Calculated properties

| formula | system | theory | remark | result |
|---|---|---|---|---|
| thermal ALD of CuAl on Al/Cu-terminated η2-CuAl(001) (axes b < c < a) from Cu(hfac)2, then Al(CH3)2Cl, then H2 | doses: 10 Pa for 2 s then 100 Pa for 10 s then 100 Pa for 10 s, with 5 s purges, hfac: hexafluoroacetylacetonate | a mean-field microkinetic model on RPBE//rev-vdW-DF2 (worse than guessing on published processes) | this model missed its lab check; the precursor already loosens a ligand as it lands; the model has no sink for the precursor's carbon, so any that stays limits growth; saturation is unsure, as dense layers rebuild the surface; the cycles deposit an excess of the co-reactant's metal, with solid Al2O3 favoured | net Al growth per cycle (300 °C) 3.6 atoms/nm²; net Cu growth per cycle (300 °C) 0.00 atoms/nm² |
| thermal ALD of Ni2Al3 on Al-terminated Ni2Al3(10-11) from Ni(iPr-amd)2, then AlH(CH3)2 | doses: 10 Pa for 2 s then 100 Pa for 10 s, with 5 s purges, iPr-amd: N,N'-diisopropylacetamidinate | a mean-field microkinetic model on r²SCAN+rVV10//rev-vdW-DF2 (worse than guessing on published processes) | this model missed its lab check; the precursor already loosens a ligand as it lands; the model has no sink for the precursor's carbon, so any that stays limits growth; the cycles deposit an excess of the co-reactant's metal, off the film's composition, with solid AlN favoured; the co-reactant alone keeps depositing its own metal | net Al growth per cycle (200 °C) 3700 atoms/nm²; net Ni growth per cycle (200 °C) 0.60 atoms/nm² |
| three-step thermal ALD of CoAl with CoCl2, Al(CH3)2Cl and H2 pulses, in that order, on CoAl(110) with mixed Al–Co termination | doses: 10 Pa for 2 s then 100 Pa for 10 s then 100 Pa for 10 s, with 5 s purges | a mean-field microkinetic model on rev-vdW-DF2 (worse than guessing on published processes) | this model missed its lab check; growth may be false or begin too cold, as the functionals may put it too far downhill; growth from the precursor alone may be false; self-limited growth, off the film's composition, with solid C favoured; growth may be false, as a reactant would probably just condense | net Al growth per cycle (100 °C) 0.41 atoms/nm² |
| thermal ALD of ZrAl3 on Al-terminated D023-ZrAl3(110) from Zr(N(CH3)2)3Cp, then AlH3(N(CH3)3) | doses: 10 Pa for 2 s then 100 Pa for 10 s, with 5 s purges | a mean-field microkinetic model on optB88-vdW//rev-vdW-DF2 (worse than guessing on published processes) | this model missed its lab check; the model has no sink for the precursor's carbon, so any that stays limits growth; the cycles deposit an excess of the co-reactant's metal; the co-reactant alone keeps depositing its own metal | net Al growth per cycle (400 °C) 1.1e+07 atoms/nm²; net Zr growth per cycle (400 °C) 0.0052 atoms/nm² |
| thermal ALD of NiAl on Al-terminated NiAl(100) from Ni(iPr-amd)2, then Al(N(CH3)2)3, then H2 | doses: 10 Pa for 2 s then 100 Pa for 10 s then 100 Pa for 10 s, with 5 s purges, iPr-amd: N,N'-diisopropylacetamidinate | a mean-field microkinetic model on r²SCAN+rVV10//rev-vdW-DF2 (worse than guessing on published processes) | this model missed its lab check; the model has no sink for the precursor's carbon, so any that stays limits growth; the cycles deposit an excess of the co-reactant's metal, with solid AlN favoured; the co-reactant alone keeps depositing its own metal; not yet steady | net Al growth per cycle (300 °C) 5.1 atoms/nm²; net Ni growth per cycle (300 °C) 0.017 atoms/nm²; net Al growth per cycle (400 °C) 38 atoms/nm²; net Ni growth per cycle (400 °C) 0.022 atoms/nm² |
| RuAl deposition on RuAl(110) (Al/Ru termination) by two-step thermal ALD with RuH2(PF3)4 dosed before AlH3(N(CH3)3) | doses: 10 Pa for 2 s then 100 Pa for 10 s, with 5 s purges | a mean-field microkinetic model on optB88-vdW//rev-vdW-DF2 (worse than guessing on published processes) | this model missed its lab check; growth from the precursor alone may be false; the cycles deposit an excess of the co-reactant's metal, with solid C favoured; the co-reactant alone keeps depositing its own metal; the precursor alone deposits more if its residues can form a compound | net Al growth per cycle (400 °C) 1.1e+07 atoms/nm²; net Ru growth per cycle (400 °C) 0.040 atoms/nm² |
| thermal ALD of CuAl2 on Al-terminated θ-CuAl2(001) from Cu(hfac)(cod), then Al(C2H5)3 | doses: 10 Pa for 2 s then 100 Pa for 10 s, with 5 s purges, cod: 1,5-cyclooctadiene, hfac: hexafluoroacetylacetonate | a mean-field microkinetic model on r²SCAN+rVV10//rev-vdW-DF2 (worse than guessing on published processes) | this model missed its lab check; the precursor already loosens a ligand as it lands; the model has no sink for the precursor's carbon, so any that stays limits growth; saturation is unsure, as dense layers rebuild the surface; no growth of CuAl2, with solid C favoured; that may be false, as this functional puts deposition too far uphill | net Al growth per cycle (200 °C) 0.00 atoms/nm²; net Cu growth per cycle (200 °C) 0.00 atoms/nm²; net Al growth per cycle (300 °C) 0.00 atoms/nm²; net Cu growth per cycle (300 °C) 0.00 atoms/nm² |